Computed values

We ran r2SCAN on Tc9Al10Ge8 [I4mm] and found that its theoretical band gap Eg is 0.00 eV.
We ran HSEsol on Sr2CaMg4Be2N6 [Cm, No. 8] and found that its theoretical minimum direct band gap is 2.84 eV, its theoretical SOC-corrected band gap is 2.77 eV, its density ρ is 3.36 g/cm3 and its decomposition energy ΔEd (compound minus competing phases) is 137 meV/atom.
We ran r²SCAN+rVV10 on a neutral In vacancy in InBAs2 [I-42d] (In-rich) and found that its formation energy is 3.06 eV.
We ran r²SCAN, averaged at 300 K, over all directions on Cu3GaAl10O18 [P1, No. 1] and found that its ⟨mh*⟩ is 3.46 m_e.
When the (201) Zn23SnTe24 surface [P-4m2, No. 115] is calculated with r²SCAN+rVV10 (remark: may be polar), the E_surf is 0.49 J m-2.
When Zn3In3N4 [R3m, No. 160] is calculated with r2SCAN, the total magnetic moment per atom is 0.00 μB per atom.
We ran r²SCAN+U on the (0001) FeIr(BO3)2 surface [R-3, No. 148] (on: cation) and found that its E_ads(NH3) on a metal or metalloid ion is -1.13 eV.
We ran r²SCANh on Cu16SiB15PSe31 [P1, No. 1] and found that its cell volume per atom is 17.0 Å3/atom.
We ran r2SCAN on the (01-18) SrCaTiGeO6 surface [R3, No. 146] and found that its E_surf is 1.22 J m-2.
When SrZr5SbN3 [I-4m2] is calculated with r2SCAN, the total magnetic moment per atom is 0.00 μB per atom.
When K2CuGaAs2 [Ibam] is calculated with r2SCAN, the ε∞ (r2SCAN) is 7.51.
We ran r²SCAN+D4 on PtGe2Se6 [C2/m, No. 12] and found that its formation energy is -0.31 eV/atom.